## film of largely disordered BeRe on Al2O3
r²SCAN results
remark: a learned potential made the glass; this method failed its lab check
EWF: 4.196 eV

## film of crystalline Zr3WC4 on Al2O3, with 2 O/nm² at the interface
r²SCAN results
remark: a learned potential made the glass; this method failed its lab check
EWF: 3.830 eV

## film of largely disordered Mo3La on ZrO2, with 7 O/nm² at the interface
r²SCAN results
remark: a learned potential made the glass; this method failed its lab check
EWF: 3.750 eV

## Mn3Zn on amorphous SiO2
r²SCAN results
remark: a learned potential made the glass
EWF: 3.951 eV
work function Φ of the detached electrode: 4.196 eV
unrelaxed Wad: 0.334 J/m^2

## film of Tl3Nb on ZrO2
r²SCAN results
remark: a learned potential made the glass; this method failed a lab check: effective work function on HfO₂
EWF: 3.967 eV

## film of Ba3Mo on HfO2
r²SCAN results
remark: a learned potential made the glass; this method failed a lab check: effective work function on HfO₂
EWF: 3.170 eV

## CoSi on amorphous HfO2
r²SCAN results
remark: a learned potential made the glass; this method failed a lab check: effective work function on HfO₂
EWF: 4.051 eV

## film of crystalline Ti3Hf on Al2O3
r²SCAN results
remark: a learned potential made the glass; this method failed its lab check
EWF: 3.520 eV

## film of crystalline Hf3Al on ZrO2, with 2 O/nm² at the interface
r²SCAN results
remark: a learned potential made the glass; this method failed its lab check
EWF: 3.743 eV

## film of Nb3Cu on SiO2
r²SCAN results
remark: a learned potential made the glass
EWF: 4.052 eV
work function Φ of the detached electrode: 3.967 eV

## film of crystalline NbAlN2 on HfSiO4, with 7 O/nm² at the interface
r²SCAN results
remark: a learned potential made the glass; this method failed its lab check
EWF: 4.959 eV

## NbSi3 on amorphous Al2O3
r²SCAN results
remark: a learned potential made the glass; this method failed a lab check: effective work function on HfO₂
EWF: 4.033 eV

## crystalline Ti3AlN4 on amorphous ZrO2 with 4.5 O/nm² between them
r²SCAN results
remark: a learned potential made the glass; this method failed its lab check
EWF: 4.588 eV

## film of Nb on SiO2
r²SCAN results
remark: a learned potential made the glass
EWF: 3.968 eV
work function Φ of the detached electrode: 3.790 eV
unrelaxed Wad: 2.466 J/m^2

## film of crystalline TaTi on HfO2, with 7 O/nm² at the interface
r²SCAN results
remark: a learned potential made the glass; this method failed its lab check
EWF: 3.527 eV

## film of crystalline Nb3HfN4 on HfO2, with 7 O/nm² at the interface
r²SCAN results
remark: a learned potential made the glass; this method failed its lab check
EWF: 5.250 eV

## film of crystalline Ta3Ir on HfSiO4, with 4.5 O/nm² at the interface
r²SCAN results
remark: a learned potential made the glass; this method failed its lab check
EWF: 4.452 eV

## film of largely disordered PbW on Al2O3
r²SCAN results
remark: a learned potential made the glass; this method failed its lab check
EWF: 4.044 eV

## film of BeSi3 on Al2O3
r²SCAN results
remark: a learned potential made the glass; this method failed a lab check: effective work function on HfO₂
EWF: 3.768 eV

## film of Be on HfO2
r²SCAN results
remark: a learned potential made the glass; this method failed a lab check: effective work function on HfO₂
EWF: 3.505 eV

## film of largely disordered Pb3Mo on HfO2, with 4.5 O/nm² at the interface
r²SCAN results
remark: a learned potential made the glass; this method failed its lab check
EWF: 4.536 eV

## film of Ir3Re on Al2O3
r²SCAN results
remark: a learned potential made the glass; this method failed a lab check: effective work function on HfO₂
EWF: 4.857 eV

## film of Pb3Tc on HfO2
r²SCAN results
remark: a learned potential made the glass; this method failed a lab check: effective work function on HfO₂
EWF: 4.094 eV

## film of W3Pb on Al2O3
r²SCAN results
remark: a learned potential made the glass; this method failed a lab check: effective work function on HfO₂
EWF: 4.300 eV

## film of crystalline Zr3Ti on Al2O3, with 2 O/nm² at the interface
r²SCAN results
remark: a learned potential made the glass; this method failed its lab check
EWF: 3.789 eV

## film of crystalline Hf3AlC4 on HfSiO4, with 2 O/nm² at the interface
r²SCAN results
remark: a learned potential made the glass; this method failed its lab check
EWF: 3.876 eV

## film of crystalline PtZn on HfO2, with 4.5 O/nm² at the interface
r²SCAN results
remark: a learned potential made the glass; this method failed its lab check
EWF: 5.316 eV

## film of crystalline HfZrC2 on HfO2, with 4.5 O/nm² at the interface
r²SCAN results
remark: a learned potential made the glass; this method failed its lab check
EWF: 3.354 eV

## film of crystalline Al3Re on HfO2, with 2 O/nm² at the interface
r²SCAN results
remark: a learned potential made the glass; this method failed its lab check
EWF: 3.711 eV

## film of crystalline HfTa on Al2O3, with 7 O/nm² at the interface
r²SCAN results
remark: a learned potential made the glass; this method failed its lab check
EWF: 3.912 eV

## film of crystalline PtW on Al2O3, with 4.5 O/nm² at the interface
r²SCAN results
remark: a learned potential made the glass; this method failed its lab check
EWF: 5.425 eV

## crystalline OsRu on amorphous Al2O3 with 4.5 O/nm² between them
r²SCAN results
remark: a learned potential made the glass; this method failed its lab check
EWF: 5.260 eV